Crystal, Symmetry, experiment, Theory, Result
Ta3Pb, Pm-3n, -, r²SCAN, total magnetic moment per atom 0.00 μ_B/atom
CaI2, P-3m1, density = 3956 kg/m³ (298 K), vdW-DF-cx, calculated density 4.10 g/cc; energy above the lowest-energy combination of other phases -637 meV per atom
KBH4, P42/nmc, KBH4 (Fm-3m): formation enthalpy = -227.4 kJ/mol (298 K), GGA-PBE, E_form -0.40 eV atom⁻¹
K8Ni2W3O16, C2, -, r2SCAN+U, calculated density 3.64 g/cc; energy above the lowest-energy combination of other phases 57 meV per atom